First-principles data

compound  symmetry  system  functional  remark  result
nitrogen substituting for oxygen in amorphous indium zinc oxide with In:Zn = 1:5  -  at an O site originally bonded to Zn at 1.94 Å, Zn at 1.96 Å, Zn at 1.96 Å, Zn at 2.03 Å  HSE06 (relaxed in HSE06)  a learned potential made the glass; not checked against measurements, and a related check on crystals missed; one site in one model  U_eff -0.04 eV
interstitial H near the interface of amorphous HfO2 on amorphous InGaZn4O7  -  5.8 Å into the amorphous InGaZn4O7 from interface 1, bonded to 1 O at charge +1, bonded to 1 In at charge -1  r2SCAN  one site in one model; shallow levels aren't counted  charge state stable throughout the band gap of amorphous InGaZn4O7 1 e
AlN(10-10), with one NH2 on each top Al and one H on each top N  -  reaction N-AlMe2* + N2H4 → N-AlMe(NHNH2)* + CH4 (co-reactant's ligand exchange; following N-H* + AlMe3 → N-AlMe2* + CH4; the grafted Al is bonded to one N and one NH2 of the surface), 0.93 nm² cell  rev-vdW-DF2//r2SCAN+rVV10  r2SCAN+rVV10 missed its lab check on barriers; a higher saddle may lie on the way; the saddle covers only part of the step  barrier height referenced to the adsorbed state 1.94 eV; transition state energy with respect to the isolated reactants 1.48 eV; reverse activation barrier measured from the adsorbed final state 2.24 eV; maximum uphill energy along the full pathway through desorption, from any state to any later one 1.94 eV
diamond cubic Si  Fd-3m  interstitial Hf, charge +1, spin 3/2, about Td symmetry, nucleus: Si with 4 Si at 2.35 to 2.36 Å, 5.96 Å from the atom with the most spin, mean of 12 alike  HSE06  the isotropic part lacks core polarization  ²⁹Si HFC A_xx (principal value of smallest magnitude) -3.69 MHz; median-magnitude eigenvalue of A(²⁹Si) -3.73 MHz; ²⁹Si principal hyperfine coupling constant of largest magnitude -4.42 MHz